gas-phase protolysis Pt(MeCp)(CH3)3 + HCl → Pt(CH$_{3}$)$_{3}$Cl + MeCpH, MeCpH: 1-methylcyclopentadiene
functional: ωB97M-V//ωB97X-D3(BJ)
remark: this method missed its lab check on transition metals' reaction enthalpies
reaction Gibbs energy Δ$_{r}$G at 200 °C and 1 bar: 26.3 kJ/mol
reaction Gibbs energy Δ$_{r}$G at 300 °C and 1 bar: 21.3 kJ/mol
reaction Gibbs energy Δ$_{r}$G at 400 °C and 1 bar: 16.4 kJ/mol